Simulation summary

Compound; Symmetry; Functional; Remark; Mixing enthalpy with respect to P-31m Nb2N and P-31m V2N [meV per atom]
niobium vanadium nitride (Nb5VN3); #8; r²SCAN+rVV10; doubtful: it includes the strain energy of another functional's geometry; 34.39